First-principles data

amorphous oxide of In and Zn in the atomic ratio 1:1, O atom (neighbours Zn at 1.93 Å (which has 5 O), In at 2.12 Å (6 O), In at 2.15 Å (6 O), In at 2.27 Å (6 O)), quenched structure 3, no defects, broadening of 1 eV, energy axis shifted so the ZnO peak matches experiment | r2SCAN with half a core hole (remark: such values missed their lab check; a learned potential made the glass) | O K-edge XANES onset energy at σ = 0.25 Mb 531.89 eV | normalized first moment of the O K-edge XAS spectrum over 528–548 eV 538.70 eV | O K-edge XAS peak position (1st of 3 peaks) 533.7 eV | energy position of oxygen K-edge XANES peak 2 of 3 537.8 eV | O K-edge XANES peak position (peak 3 of 3) 541.1 eV
Si3N4 on (001)-oriented Si, Si atom (bonded to 4 Si at 2.29 to 2.45 Å; 3.3 Å from the defect's centre; 2.6 Å into the Si from the interface) at an N dangling bond (backed by two Si) (charge -1; 0.3 Å into the amorphous Si3N4 from the interface) in a stack | r2SCAN ΔSCF on HSE06 geometries (remark: atoms' shifts narrowly missed their lab check; one small model of the interface; the frozen core made Si's shifts 12% too large in test molecules) | ΔE_B(Si 2p) referenced to the mean E_B inside the Si without the defect -0.59 eV
O-site N dopant in amorphous InGaZnO (In/Ga/Zn = 1/1/2), first shell of the O site before the defect is introduced: Ga at 1.88 Å, Zn at 2.02, 2.07 and 2.08 Å | HSE06 (relaxed in HSE06) (remark: a learned potential made the glass; not checked against measurements, and a related check on crystals missed; one site in one model; may include the glass's own relaxation; includes a lasting rearrangement of the glass) | (−1/0) thermodynamic transition level below the conduction band edge 1.60 eV | (−1/+1) thermodynamic transition level above the valence band edge 1.03 eV | (−1/0) thermodynamic transition level above the valence band edge 1.03 eV
a-ZrO2 between two TiN(001) contacts (5.2 extra O/nm²), Zr atom (bonded to 6 O at 2.07 to 2.24 Å and 1 N at 2.71 Å; 2.7 Å into the amorphous ZrO2 from the electrode's outer plane) in a stack | r2SCAN ΔSCF (remark: atoms' shifts narrowly missed their lab check; one small model of the interface; the oxide's binding energies are probably too high) | Zr 3d core-level shift relative to the free ZrF4 molecule (solid BE from E_F, molecular BE from E_vac) -8.96 eV
amorphous In-Ga-Zn-O (In:Ga:Zn = 2:1:2), O atom (neighbours Ga at 1.87 Å (which has 3 O), Zn at 2.01 Å (4 O), In at 2.22 Å (5 O), Ga at 2.23 Å (5 O); 2.87 Å from the defect) at an O vacancy (charge +1; the missing O was bonded to 2 Ga and 1 Zn; nearest metals Ga at 1.7 Å, Zn at 2.0 Å, Ga at 2.3 Å, Zn at 3.0 Å and In at 3.1 Å) | HSE06 on r2SCAN geometries (remark: not checked against measurements; a learned potential made the glass; it may ionize in a larger cell; this form is never the stable one in HSE06) | ¹⁷O isotropic hyperfine coupling constant -80.2 MHz | ¹⁷O hyperfine coupling A_xx (smallest-magnitude principal value) -70.7 MHz | intermediate-magnitude principal component of the oxygen-17 hyperfine interaction -71.4 MHz | ¹⁷O hyperfine principal value (largest in magnitude) -98.5 MHz
Al-terminated C2/m CuAl(001) with one adsorbed H atom per cell, cut with its top layer 0.22 Å above the next (Al) layer, termination variant 1, 146 Å² surface cell, cell with β = 125° | r2SCAN + Boltzmann transport (remark: this method missed its lab check on pure metals; the bare face reconstructs in this cell; includes a change of the whole surface's reconstruction) | diffuse scattering fraction 1 - p (0 for specular scattering) 0.598 | surface-scattering contribution to the resistivity–thickness product per surface, thick-film limit, averaged over current directions 14.03 μΩ cm nm | resistivity increase due to surface scattering times film thickness, per surface, for thick films carrying current along [010] 10.13 μΩ cm nm | resistivity increase due to surface scattering times film thickness, per surface, for thick films carrying current along [100] 17.91 μΩ cm nm | diffuse scattering cross-section per defect, σ_diff 4.5 Å² | Δ(ρt) relative to the clean surface, per defect per nm² 1.05 μΩ cm nm
the reaction Ti(N(CH3)2)2Cl2* + AlH2* → Ti(N(CH3)2)2Cl* + AlH2Cl* on Al-terminated Al3Ti(110) | optB88-vdW//rev-vdW-DF2 (remark: the same calculation in rev-vdW-DF2 missed its lab check) | reaction barrier referenced to the separately adsorbed reactants 0.52 eV
gas-phase reaction CoCp2 + Si(OH)(NH2)3 → Co(OSi(NH2)3)Cp + CpH, second reactant: a molecular model of a silanol on nitride; surface modeled: silicon nitride | PBE0-D3(BJ)//ωB97X-D3(BJ) (remark: not checked against measurements; another of the model's groups binds in the highest saddle, which may lie too low; part of the path wasn't followed, so the barrier may be higher) | activation enthalpy at 298 K relative to the separated reactants on the doublet surface 80.3 kJ mol⁻¹
CrO2⁻ + Br dissociation channel of electron attachment to an isolated CrO2Br molecule | ωB97M-V//ωB97X-D3(BJ) (remark: not checked against measurements; unsure, as CCSD(T) disagrees) | 0 K thermochemical limit for the reaction 0.27 eV
Ta(NH2)Cl2(a) + H(a) → Ta(NH2)Cl(a) + HCl(a) on an ε-TaN(10-11) slab terminated by N atoms | rev-vdW-DF2 (remark: this method missed its lab check; a much lower path may exist; the saddle is mainly another motion than the bond's breaking; a reactant or product has no intact minimum) | reaction barrier referenced to the separately adsorbed reactants 3.16 eV
*SiH3Cl → *SiH2Cl + *H over Cu(111) | harmonic transition-state theory on RPBE//rev-vdW-DF2 | base-10 logarithm of the per-site reverse rate constant in s⁻¹ at 300 °C and unit coverages 9.0 | base-10 logarithm of the reactive sticking coefficient at 300 °C -6.9
the reaction Ir(EtCp)(CO)2* → Ir(cyclo[C(CHCH3)CHCHCHCH])(CO)2* + H* on Ir(111) | rev-vdW-DF2 (remark: this method missed its lab check) | reaction barrier measured from the adsorbed reactant 0.57 eV | apparent activation barrier, referenced to the gas-phase reactant -3.07 eV
TaB2 [P6/mmm], vacancy-assisted copper migration, replacing tantalum, with a tantalum-site vacancy as its partner | PBEsol on r2SCAN geometries (remark: not checked against measurements; activation energies built on it missed their lab check) | migration energy in the (001) plane 5.49 eV | E_m (3D), upper bound 8.40 eV | energy of the highest solute–vacancy exchange transition state above the lowest-energy solute–vacancy pair 5.49 eV
CH3CHCH* → CH3CCH* + H* on Hf/N-terminated HfN(100) | r2SCAN+rVV10//rev-vdW-DF2 (remark: the same calculation in rev-vdW-DF2 missed its lab check; the program warned about an electronic state) | reaction barrier measured from the adsorbed reactant 0.86 eV
V_O with added F near the a-HfO2/a-In3GaZn2O8 interface, 2.0 Å deep in a-HfO2, measured from interface 1 | DFT-r2SCAN (remark: one site in one model; a lower structure may be missing; not checked against measurements) | ΔE of the passivation reaction with F2 molecules as reference, E_F = midgap of a-In3GaZn2O8 (ΔE < 0 exothermic) -3.18 eV | DFT reaction energy of HF passivation with 1/2 H2 by-product, E_F at mid-gap in amorphous In3GaZn2O8 (negative values exothermic) -0.37 eV
3-hexyne adsorbed on Mo(110), with half a layer of O in threefold hollows (2×1), non-dissociative adsorption, θ = 0.89 nm⁻² | rev-vdW-DF2 (remark: a bond of the surface opens) | shortest bond from adsorbate C to surface Mo 2.17 Å
gaseous HfH3⁻, singlet, anion of: hafnium trihydride | PBE0-D3(BJ)//ωB97X-D3(BJ) (remark: a ground state's spin is unsure) | ΔE_elec(triplet − singlet) 0.03 eV
reaction 45/13 Al3Ta(s) + Al(CH3CH(CH2)CH3)3(g) → 37/13 Al4C3(s) + 45/13 TaC(s) + 27/2 H2(g) | RPBE//rev-vdW-DF2 (remark: this method missed its lab check, putting depositions too far uphill) | electronic energy of reaction 4.49 eV | ΔG_rxn (200 °C, each gas at 1 bar) -5.20 eV | ΔG_rxn (300 °C, each gas at 1 bar) -6.59 eV | ΔG_rxn (400 °C, each gas at 1 bar) -8.01 eV
gaseous AlH2(OH), name: dihydrido(hydroxo)aluminium | CCSD(T)//ωB97X-D3(BJ) (remark: not checked against measurements) | vertical ionisation energy (VIE) 11.27 eV | AIE 10.45 eV
the gas-phase dissociation ZrH2F⁺ → ZrHF + H⁺ | ωB97M-V//ωB97X-D3(BJ) (remark: not checked against measurements) | reaction energy for dissociation at 0 K 9.13 eV
slab model of the monoclinic ZrO2 (001) surface (P21/c, free-standing, 6 cation layers), 4 H2O adsorbed on each surface per 27 Å² cell | HSE06 on r2SCAN+rVV10 geometries (remark: not checked against measurements; some molecules are loosely bound and turn easily; sensitive to the arrangement of H) | magnitude of the vacuum-level offset between the two faces 0.01 eV | change in ionization potential relative to the bare film (from the bulk VBM, averaged over both surfaces) -0.77 eV
conversion of H2O and Si(OH)(OSiH3)2(NHSiH3) to SiH3(NH2) and Si(OH)2(OSiH3)2 in an aqueous medium, 1 molar in pure water, molecules treated as undissociated, explicit solvent omitted | DLPNO-CCSD(T)/CBS//B3LYP-D4 plus ωB97M-V/SMD solvation (remark: checked against only a few measurements) | ΔG at 25 °C -35.6 kJ mol⁻¹
WO2Cl2 + SiH4 → W(SiH3O)(OH)Cl2 (addition, gas phase) | ωB97M-V//ωB97X-D3(BJ) (remark: not checked against measurements; strong spin-orbit coupling is left out) | H(TS) − H(separated reactants) at 298 K on the singlet (S = 0) surface 216.2 kJ mol⁻¹
gaseous Ir(C5Me5)(cod), name: (1,5-cyclooctadiene)(pentamethylcyclopentadienyl)iridium | ωB97X-D3(BJ) | shortest centre–ligand Ir–C bond distance 2.089 Å | center-to-ligand d_max(Ir–C) 2.266 Å | C5Me5-Ir-cod angle 179 degrees
scandium-doped tetragonal HfO2 (space group P42/nmc) with Sc on 6.25% of its cation sites and compensating vacancies on 1.56% of its O sites, no applied stress, one SQS realization with cell contents Hf30Sc2O63 | r2SCAN+rVV10 | average QTAIM atomic charge of Sc 2.13 e | average QTAIM atomic charge of Hf 2.74 e | average QTAIM atomic charge of O -1.37 e
amorphous MoO3 with 4.1 × 10¹⁴ OH/cm² (model of Mo native oxide), reaction O-H* + HfCl4 → O-HfCl3* + HCl at a full inhibitor layer of (dimethylamino)trimethylsilane (bound by SiMe3(NMe2) + H* → SiC3H9* + C2H7N; 2.7 per nm²), less one molecule per cell,, surface cell area 1.46 nm² | HSE06-D3(BJ)//r2SCAN+rVV10 (remark: not checked against measurements; a surface atom is drawn up, over an unknown barrier; one patch of a glass that a learned potential made) | energy change of reaction from isolated reactants to adsorbed products -0.38 eV | net reaction energy with reactants and products at infinite separation -0.05 eV
one Ag atom on free-standing monolayer 1H-MoS2 with a vacancy of one Mo and three of its S neighbours (cut from the upper face) | HSE06+rVV10 on r2SCAN+rVV10 geometries (remark: not checked against measurements; leaving the opening costs more) | activation energy for passing through the sheet from above, starting from the landing site 0.33 eV | crossing barrier from the lower face to the upper face, with the landed adatom as initial state 0.29 eV
amorphous In-Ga-Zn-O (In:Ga:Zn = 5:1:6), O vacancy (charge +1; the missing O was bonded to 1 In and 3 Zn; nearest metals Zn at 1.8 Å, In at 2.0 Å, Zn at 2.5 Å, Zn at 2.8 Å and Zn at 3.7 Å) | LAK on r2SCAN geometries (remark: not checked against measurements; a learned potential made the glass; it may ionize in a larger cell; this form is never the stable one in HSE06) | square root of the second central moment of the full EPR spectrum due to In, Ga and H hyperfine interactions 287.4 mT | square root of the second central moment of the full EPR spectrum due to In, Ga and H hyperfine interactions without the nucleus contributing most 7.7 mT | normalized participation ratio of the spin density (~160-atom cell) 0.045
amorphous Al2O3 with 7.2 OH per nm², reaction [C4H7O2]* + MoCl5 → Cl* + [C4H7O2]MoCl4* at a full inhibitor layer of butanoic acid (bound by nPrCOOH + OH* → C4H7O2* + H2O; 4.5 per nm²), 1.11 nm² cell, gas at 10 Pa | transition-state theory on optB88-vdW//r2SCAN+rVV10 (remark: not checked against measurements; from a constrained structure, not a true saddle; one patch of a glass that a learned potential made; the constraint may raise the top; the slab has a lower form; with estimated vibrations) | activation energy for reaction out of the adsorbed state from the Arrhenius equation at 400 °C 0.81 eV | log10 of the surface reaction rate constant relative to the adsorbed state, k in s⁻¹, T = 400 °C 4.3 | log10 of the one-way (forward) rate per site in s⁻¹ at 400 °C, with no reverse reaction -3.6
Co(0001) with adsorbed HfCl4 and no other surface species or termination layer, non-dissociative adsorption, θ = 1.19 nm⁻² | vdW-DF2 (remark: the same calculation in r2SCAN+rVV10 missed its lab check) | E_ads (negative for stable adsorption) -0.71 eV
zinc-blende Ge0.5Si0.5, aluminum atom occupying a silicon lattice site, ordered structure, -1 charge state, defect concentration 1×10²⁰ cm⁻³, 300 K, RTA, electron-phonon scattering neglected | HSE06 (partly with r2SCAN force constants) + T-matrix and Boltzmann transport (remark: the same calculation in r2SCAN missed its lab check on dopants that give free carriers; the change in the bonds probably reaches beyond the atoms calculated; the real, disordered material conducts heat much less well) | frequency below which phonons contribute 50% of κ_L 1.9 THz | phonon MFP at 50% thermal conductivity accumulation 980 nm
Si3N4 on the polar faces of GaN, N atom (bonded to 1 H at 1.02 Å and 2 Si at 1.77 to 1.80 Å; 1.8 Å into the amorphous Si3N4 from the interface at the N face (000-1) of GaN) in a stack | PBEsol ΔSCF on HSE06 geometries (remark: atoms' shifts narrowly missed their lab check; one small model of the interface; includes this model's interface dipole) | nitrogen 1s binding energy minus its average over the interior of the GaN 0.65 eV | initial-state component of the nitrogen 1s chemical shift from the mean peak position inside the GaN -0.24 eV | ΔBE(N 1s) from final-state screening (vs. GaN interior average) 0.89 eV